First-principles data

When a-N55Si45 (ρ = 2.8 g/cm³) is calculated with r2SCAN+rVV10 (remark: a learned potential made the glass; this method failed its lab check; its conductivities tend to be low), the Allen-Feldman thermal conductivity (600 K) is 1.75 W/(m K).
When amorphous La89Al11 oxide is calculated with r2SCAN+rVV10 (remark: a learned potential made the glass; this method failed its lab check; its conductivities tend to be low), the Allen-Feldman thermal conductivity (600 K) is 0.783 W/(m K).
When a-As20Te60S13Se7 is calculated with r2SCAN+rVV10 (remark: a learned potential made the glass; this method failed its lab check; its conductivities tend to be low), the Allen-Feldman thermal conductivity (100 K) is 0.129 W/(m K), the Allen-Feldman thermal conductivity (150 K) is 0.133 W/(m K), the Allen-Feldman thermal conductivity (200 K) is 0.135 W/(m K), the Allen-Feldman thermal conductivity (250 K) is 0.136 W/(m K), the Allen-Feldman thermal conductivity (400 K) is 0.137 W/(m K) and the Allen-Feldman thermal conductivity (500 K) is 0.137 W/(m K).
When amorphous C56H44 at 1.779 g/cm³ is calculated with r2SCAN+rVV10 (remark: a learned potential made the glass; this method failed its lab check; its conductivities tend to be low), the Allen-Feldman thermal conductivity (600 K) is 1.25 W/(m K).
When amorphous Hf73Lu16Al11 oxide is calculated with r2SCAN+rVV10 (remark: a learned potential made the glass; this method failed its lab check; its conductivities tend to be low), the Allen-Feldman thermal conductivity (100 K) is 0.397 W/(m K), the Allen-Feldman thermal conductivity (150 K) is 0.545 W/(m K), the Allen-Feldman thermal conductivity (200 K) is 0.660 W/(m K), the Allen-Feldman thermal conductivity (250 K) is 0.744 W/(m K), the Allen-Feldman thermal conductivity (400 K) is 0.882 W/(m K) and the Allen-Feldman thermal conductivity (500 K) is 0.925 W/(m K).
We ran r2SCAN+rVV10 on a-Si0.73Al0.27O0.369N0.997 (remark: a learned potential made the glass; this method failed its lab check; its conductivities tend to be low) and found that its Allen-Feldman thermal conductivity (600 K) is 1.75 W/(m K).
When amorphous 43.8ZnO-31.2GeO2-20.8WO3-4.2In2O3 (mol%) is calculated with r2SCAN+rVV10 (remark: a learned potential made the glass; this method failed its lab check; its conductivities tend to be low), the Allen-Feldman thermal conductivity (600 K) is 0.680 W/(m K).
When a-Ga17Se83 is calculated with r2SCAN+rVV10 (remark: a learned potential made the glass; this method failed its lab check; its conductivities tend to be low), the Allen-Feldman thermal conductivity (600 K) is 0.147 W/(m K).
We ran r2SCAN+rVV10 on amorphous Si62Ge24B14 oxide (remark: a learned potential made the glass; this method failed its lab check; its conductivities tend to be low) and found that its Allen-Feldman thermal conductivity (600 K) is 0.829 W/(m K).
We ran r2SCAN+rVV10 on a-Sb18Se53S29 (remark: a learned potential made the glass; this method failed its lab check; its conductivities tend to be low) and found that its Allen-Feldman thermal conductivity (100 K) is 0.125 W/(m K), its Allen-Feldman thermal conductivity (150 K) is 0.130 W/(m K), its Allen-Feldman thermal conductivity (200 K) is 0.133 W/(m K), its Allen-Feldman thermal conductivity (250 K) is 0.134 W/(m K), its Allen-Feldman thermal conductivity (400 K) is 0.135 W/(m K) and its Allen-Feldman thermal conductivity (500 K) is 0.135 W/(m K).
We ran r2SCAN+rVV10 on a-Ge34Sb13Se30Te23 (remark: a learned potential made the glass; this method failed its lab check; its conductivities tend to be low) and found that its Allen-Feldman thermal conductivity (100 K) is 0.145 W/(m K), its Allen-Feldman thermal conductivity (150 K) is 0.152 W/(m K), its Allen-Feldman thermal conductivity (200 K) is 0.155 W/(m K), its Allen-Feldman thermal conductivity (250 K) is 0.156 W/(m K), its Allen-Feldman thermal conductivity (400 K) is 0.158 W/(m K) and its Allen-Feldman thermal conductivity (500 K) is 0.158 W/(m K).
When amorphous Zn50Ge30W20 oxide is calculated with r2SCAN+rVV10 (remark: a learned potential made the glass; this method failed its lab check; its conductivities tend to be low), the Allen-Feldman thermal conductivity (600 K) is 0.686 W/(m K).